Simulation summary

* Pd1 Pt4 in R-3m: PET-MAD-S 1.6 (machine-learned potential) min. optical phonon freq. at Γ (imag. as negative) 29.86 cm^-1
* Mg1 O3 Si1 in Imm2: SevenNet-0 (machine-learned potential) min. optical phonon freq. at Γ (imag. as negative) 169.1 cm^-1